First-principles data

| formula | symmetry | case | theory | remark | result |
|---|---|---|---|---|---|
| Ca$_4$Pt$_3$Ag | R$\bar{3}$m | neutral Ca-on-Pt antisite defect (8-fold site), 32-atom cell, from the pure elements | r2SCAN | - | E$_f$ 2.41 eV |
| Ge$_2$Si$_2$C | Imm2 | B at the Si position (site 1 of 4), 1 in 20 | PBEsol | doubtful: it relaxed to a cell whose proportions differ from the given one's by over 8% | energy of substitution -0.54 eV |